Simulation summary

the splitting of adsorbed SiHI3 into adsorbed SiI3 and one hydrogen adatom on the silicon-terminated (10-11) plane of hexagonal MoSi2 was studied in rev-vdW-DF2 (remark: the saddle is mainly another motion than the bond's breaking; further bonds break past the saddle), where its transition-state Si–H bond length for the bond being broken equals 1.59 Å, its magnitude of the imaginary frequency at the transition state in the rigid-slab approximation equals 153 1/cm, its net QTAIM charge on the adsorbate in the transition state equals -0.13 e and its zero-point energy correction to the forward activation energy equals -0.07 eV.